First-principles data

The (110) surface of ScPdIn2 in C2/m (9.0 Å film) was studied in PBEsol, where its E_vac − EF equals 4.02 eV.
Within r2SCAN+rVV10, Sc2NiAg in P4/mmm is found to have a density of states within about 0.4 eV of the Fermi energy of 0.709 states/eV per atom.